Computed values

bare Mo(110), Cl atom (in Cl3W; bonded to W, and to 2 Mo of the surface; Cl-W 2.44 Å, Cl-surface Mo 2.60 to 2.65 Å) of the adsorbed product of the step WCl4* → WCl3* + Cl* (earlier: WCl5 dissociates at its bond to Cl), coverage 0.89 per nm² | r²SCAN ΔSCF on r²SCAN+rVV10 geometries (remark: not checked against measurements; the product may have lower forms) | core-level Cl 2p3/2 binding-energy shift (relative to Cl bonded to H in gaseous HCl, after adding the adsorbate-free surface's work function): -3.07 eV | initial-state part of the Cl 2p3/2 shift (relative to Cl bonded to H in gaseous HCl, after adding the adsorbate-free surface's work function): 1.25 eV | final-state (screening) part of the Cl 2p3/2 shift (relative to Cl bonded to H in gaseous HCl, after adding the adsorbate-free surface's work function): -4.32 eV
metal-insulator-metal stack (amorphous Al2O3, TaN(001) electrodes, O excess of 4.8 atoms/nm²), N atom (bonded to 5 Ta at 2.07 to 2.34 Å; 2.3 Å from the defect's centre; 4.0 Å into the electrode from the electrode's outer plane) at interstitial O (3.3 Å into the electrode from the electrode's outer plane) in a stack | PBEsol ΔSCF on r²SCAN geometries (remark: atoms' shifts narrowly missed their lab check; one small model of the interface; the stack has a lower, rebuilt form; includes a wider rearrangement of the stack) | core-level N 1s binding-energy shift (relative to the same atom without the defect): -1.02 eV | initial-state part of the N 1s shift (relative to the same atom without the defect): -1.03 eV | final-state (screening) part of the N 1s shift (relative to the same atom without the defect): 0.01 eV
low-density a-InGaZnO4 (ρ = 5.53 g/cm³), Ga atom (bonded to 4 O at 1.83 to 1.90 Å) (the 2nd highest in coupling of 4 such), defect-free, melt-quenched sample 2 | LAK on r²SCAN geometries (remark: such values missed their lab check; a learned potential made the glass) | quadrupole coupling C_Q of ⁷¹Ga: 19.9 MHz
bare W(110), C6H6 adsorbed, 1.13 nm² cell | r²SCAN+rVV10 | change in the cell's dipole moment on adsorption (positive if its positive end points outward): 0.52 e Å | change in work function on adsorption: -0.84 eV | zero-point correction to the adsorption energy: -0.11 eV | harmonic entropy of adsorption (250 °C, 1 bar): -175 J/(mol K)